First-principles data

r2SCAN+rVV10 gives the band of the N-H stretch of hydrogen-bonded NH2 bonded to Hf and Si (one mode per cell) at the reacting site before the step N-HfCl(NH2)2* + NH3 → N-Hf(NH2)3* + HCl (earlier: HfCl4 binds at N-H and loses Cl as HCl, then NH3 replaces the grafted group's Cl with NH2, releasing HCl (twice)) on (0001)-oriented β-Si3N4 with 6.0 NH2 and 6.0 NH surface species per nm² (1.5 nm² per periodic cell) (remark: such values missed their lab check in r2SCAN+rVV10; rough for a hydrogen-bonded group) a fundamental frequency in the Morse oscillator model of 2980 cm^-1.
r2SCAN+rVV10 gives the band of the O-H stretch of weakly hydrogen-bonded OH bonded to two Al (the lower in wavenumber of 2 such; one mode per cell) at the reacting site before the step O-SiMe3* + AlMe3 → O-AlMe2* + SiMe4 (earlier: SiMe3(NMe2) binds at O-H and loses NMe2 as HNMe2) on hydroxylated α-Al2O3(0001) (15.3 bridging OH/nm²) (1.4 nm² per periodic cell) (remark: such values missed their lab check in r2SCAN+rVV10; rough for a hydrogen-bonded group) a fundamental frequency in the Morse oscillator model of 3662 cm^-1.
r2SCAN+rVV10 predicts that the band of the O-H stretch of hydrogen-bonded OH bonded to Si (the 3rd highest in wavenumber of 3 such; one mode per cell) at the reacting site after the step O-H* + Si(nPr)(OMe)3 → O-Si(OMe)3* + C3H8 on OH-terminated α-cristobalite SiO2(101) with 4.9 single Si-OH groups per nm² (1.6 nm² per periodic cell) (remark: such values missed their lab check in r2SCAN+rVV10; the product may have lower forms; rough for a hydrogen-bonded group) has a fundamental frequency in the Morse oscillator model of 3071 cm^-1.